DFT results

Compound  Case  Method  Remark  C_Q(¹⁷O) [MHz]
amorphous InGaZnO4 of low density (5.53 g/cm³)  O atom (bonded to 2 In and 2 Zn; 3.62 Å from the defect) at interstitial H (charge -1; as a hydroxyl; nearest metals Zn at 2.4 Å, Zn at 2.6 Å, In at 2.8 Å, Zn at 3.2 Å and In at 3.3 Å)  LAK on r²SCAN geometries  such values missed their lab check; a learned potential made the glass; metals trap two of the electrons, and in HSE06 such forms are almost never as stable as charge +1  0.95